Computed values

When a (11-20) slab of Zn2Zr3La2 (~8 Å thick, indexed on the ordered crystal's axes) is calculated with HSE12s, the calculated bandgap is 0.00 eV. When a (110) slab of AuBa2P (roughly 8 angstroms thick, using the ordered phase's crystallographic axes, outermost phosphorus atoms replaced by antimony) is calculated with HISS, the electron affinity χ is 2.75 eV. When a Sc(In) center in rock-salt InP (1 in every 16 substituted) is calculated with r²SCAN, the unit cell dimension a is 5.490 Å, the mean dopant-site bond length (CN = 6) is 2.727 Å and the lattice volume change on a per-atom basis is -0.231 %. When Fe3Co6Ni4Pd2 (Cm) is calculated with MACE-MPA-0 (machine-learned potential), the formation energy per atom is 0.05 eV atom⁻¹. We ran HSE on Ti substituting for Mo (site 3 of 3) in Ta6WMo5 (C2/m) (1 in 10) (remark: doubtful: it includes the strain energy of another functional's geometry) and found that its substitution energy E_sub is 0.39 eV. When orthorhombic Ga3Ir3Ti2HfCa3 (Imm2, No. 44) is calculated with AM05 (remark: doubtful), the electron band mass is 1.00 m_0. We ran r²SCAN on tetragonal Ti2Ge (I4/mmm, No. 139) and found that its mean density of states in a window of roughly ±0.2 eV centred on EF is 0.943 states/eV per atom. We ran MGGAC on a neutral V(H) center in cubic CsB3H3 (Fm-3m, No. 225) (28-atom simulation cell) and found that its net μ_spin per cell is 0.998 μB and its maximum spin magnetic moment on a single atom is 0.377 μB.